First-principles data

compound & symmetry & case & experiment & theory & remark & net magnetic moment μ [μ_B/atom] \\
\hline
ordered ZrFe₄Si₀.₅Ge₁.₅ & Amm2 & alternating spin-up and spin-down (100) planes & - & HSE & - & 0.0 \\
TaCo6Ag5 & Cmmm & - & - & GGA-PBEsol & - & 0.6 \\
Li3CuCl6 & R3 & - & - & GGA-PBEsol & - & 0.2 \\
L12 Pt₃V & - & - & saturation moment per atom 0.0253 μB (Cu3Au type, atomically ordered) & GGA-PBEsol & doubtful & 0.3 \\
MoFe2Pt3 & P4/mmm & -2.4% biaxial strain in the (001) plane & - & r²SCAN & - & 1.2 \\
AlFe₈Ti₃ & P3m1 & - & - & r²SCAN & doubtful & 1.2 \\
Co₂FeMn₃Ni₆ & Pmm2 & biaxially strained by -2% in the (001) plane & - & r²SCAN & doubtful: it relaxed to a cell whose proportions differ from the given one's by over 8% & 1.8 \\
Mn₂Mo₃Ni₃Pt₂ & P4/mmm & biaxially strained by +1% in the (110) plane & - & r²SCAN & doubtful: the cell isn't fully relaxed & 0.9 \\
C₄H₁₂Br₄CuN₂ & C2/c & under 9 GPa & - & MS0 & - & 0.0 \\
EuGaNi₂ & P6₃/mmc & - & - & AM05+U & - & 1.8 \\
AgCu₄Ni₂Ru & R3̄m & - & - & GGA-PBEsol & - & 0.2 \\
Mn₃Pd₇ & C2/m & magnetic ordering: ferromagnetic & - & DFT-LDA & - & 1.3 \\
Cr₂SbTe₆ & P3̄1m & - & - & DFT-LDA & - & 0.5 \\
FeMo₂Pt₉ & P4/mmm & - & - & BEEF-vdW & - & 0.5 \\
Br₄Cl₂Cs₂Os & I4/mmm & - & - & HSE & - & 0.2 \\
CoCu₃Ni & Imm2 & - & - & GGA-PBEsol & - & 0.4 \\